Computed values

Crystal  System  Functional  Remark  Result
the aqueous cleavage of the Si-O bond of Si(CH3)(OH)2-OSiH3 (a cluster model of a low-k organosilicate) by HF  3 further explicit waters, etchant at 1 mol/L, associative path  PBE0-D3(BJ)/SMD//B3LYP-D4  this method missed its lab check  free energy of the pre-reaction complex with respect to the isolated reactants at 25 °C 11.6 kJ/mol; ΔG at 25 °C from the separated reactants to the first transition state (Si–F bond formation with hydrogen transfer) 73.4 kJ/mol; free-energy difference at 25 °C (first intermediate, an adduct, minus separated reactants) 62.7 kJ/mol; Gibbs free energy of the second intermediate (adduct) relative to the separated reactants at 25 °C 50.4 kJ/mol; relative free energy of the product complex (PC) at 25 °C, with the sum of the isolated reactants set to zero 7.0 kJ/mol
wz-GaN with a cation-site Sc concentration of 50%  (0001) film at +2% biaxial strain, one quasi-random Ga24Sc24N48 cell  DFT-LDA  the same calculation in r2SCAN+rVV10 missed its lab check  electronic dielectric constant in the basal plane 6.54; electronic dielectric constant along [0001] 6.91